- orthorhombic CaVO3 (space group Pnma): r2SCAN+DMFT on the frontier bands at 600 K, paramagnetic paramagnetic band gap from DMFT on the frontier bands 0.0 eV